Within r2SCAN meta-GGA, Sr8PdGe2 (space group C2/m) is found to have a formation energy of -0.38 eV/atom.

SrY2Sn9 (space group P4/mmm) was studied in r2SCAN meta-GGA, where its mean Bader charge (Sr) equals 1.29 e, its mean Bader charge (Y) equals 1.57 e and its mean Bader charge (Sn) equals -0.49 e.

IKMoO₆ (space group P2₁/c) was studied in r2SCAN meta-GGA, where its formation energy equals -1.50 eV/atom.

Within r2SCAN meta-GGA, AgIn₇Sr₂ (space group P4̄m2) is found to have a nearest neighbours (In–In) of 2.81 Å, a nearest neighbours (Ag–In) of 2.87 Å and a nearest neighbours (Sr–In) of 3.62 Å.

HfTiMn2 (space group Fm-3m) was studied in r2SCAN meta-GGA, where its absorption of a small sphere in water (400 to 700 nm) equals 17 μm²/μm³ and its absorption of a small sphere in water (700 to 1350 nm) equals 10 μm²/μm³.

C₁₀H₁₂N₆O₂ (space group P2₁/c) was studied in r2SCAN+rVV10, where its elastic constant (C46) equals 1.9 GPa.

HfIn₄Sc₅ (space group P4/mmm) was studied in r2SCAN meta-GGA, where its resistivity times mean free path along worst axis equals 218 ×10⁻¹⁶ Ω m².

Within r2SCAN+rVV10, C12H8Cu2N4S3 (space group P2/c) is found to have an electron mass within layers of 5.9 m_e, an electron density of states mass of 6.7 m_e, an effective density of conduction states at 300 K of 4.3e+20 per cm³, a distance to the next conduction band of 0.00 eV, a hole mass of 5.1 m_e and a hole mass within layers of 3.6 m_e.

Within r2SCAN meta-GGA, NbPd₂Sn₂Y (space group Pmn2₁) is found to have a shear modulus of 53.2 GPa, a Young's modulus of 138 GPa, a Poisson ratio of 0.30, a density of 8.03 g/cm³, a hydrostatic bulk modulus of 115 GPa and a universal anisotropy index of 0.05.

AgO₆PtSr₃ (space group R3̄c) was studied in r2SCAN meta-GGA, where its states at the Fermi level per eV per atom of its element (Ag 4d) equals 0.70, its states at the Fermi level per eV per atom of its element (Sr 4d) equals 0.034, its states at the Fermi level per eV per atom of its element (Pt 5d) equals 0.73 and its states at the Fermi level per eV per atom of its element (O 2p) equals 0.36.

Pb6(Te2O6)(TeO3)2Br4 (space group C2/m) was studied in r2SCAN meta-GGA, where its formation energy equals -1.23 eV/atom.

NbAuB (space group Cmcm) was studied in r2SCAN meta-GGA, where its states at the Fermi level per eV per atom of its element (Nb 4d) equals 0.68, its states at the Fermi level per eV per atom of its element (Au 5d) equals 0.091 and its states at the Fermi level per eV per atom of its element (B 2p) equals 0.060.